Calculated properties

bare α-Al2O3(1-102), ordered monolayer of the thiol C18H38S (R-SH → RS* + H*, R = octadecyl, H* on a surface anion), 4.11 molecules per nm², 1 per cell
functional: rev-vdW-DF2
remark: this kind of calculation missed its lab check
monolayer height, measured from the uncoated surface's highest atom to the molecules' highest atom with H omitted: 17.7 Å

bare (10-10)-oriented β-Si3N4 surface, O atom (bonded to H and C, and to Si of the surface) of intact adsorbed MeOH, areal coverage of 0.76 per square nanometer
functional: PBEsol ΔSCF on r²SCAN+rVV10 geometries
remark: not checked against measurements
O 1s BE shift from O bonded to H and C in methanol vapor: 3.00 eV